Calculated properties

Within ωB97M(2) with measured sublimation enthalpies, the reaction Ru(C2H5)Cp(CO)2(g) + 16/3 O3(g) → Ru(s) + 9 CO2(g) + 5 H2(g) (remark: the same calculation in ωB97M-V missed its lab check) is found to have a reaction enthalpy ΔH at T = 298 K of -43.37 eV. Within ωB97M(2) with measured sublimation enthalpies, the reaction Ir(acac)(CO)2(g) + 1/2 chd(g) → Ir(s) + Hacac(g) + 1/2 C6H6(g) + 2 CO(g) (Hacac: acetylacetone (enol), acac: acetylacetonate, chd: 1,3-cyclohexadiene) (remark: the same calculation in ωB97M-V missed its lab check) is found to have a reaction enthalpy ΔH at T = 298 K of 1.10 eV. the reaction MoOCl4(g) + 4/3 (CH3)2NNH2(g) → Mo(s) + 4/3 CH3NCH2(g) + 2/3 N2(g) + 1/2 O2(g) + 4 HCl(g) was studied in ωB97M-V with measured sublimation enthalpies (remark: this method missed its lab check), where its reaction enthalpy ΔH at T = 298 K equals 1.40 eV. the reaction Rh(hfac)(CO)2(g) + Zn(C2H5)2(g) → Rh(s) + Zn(C2H5)(hfac)(g) + 1/2 C2H4(g) + 1/2 C2H6(g) + 2 CO(g) (hfac: hexafluoroacetylacetonate) was studied in ωB97M(2) with measured sublimation enthalpies (remark: the same calculation in ωB97M-V missed its lab check), where its reaction enthalpy ΔH at T = 298 K equals -0.21 eV.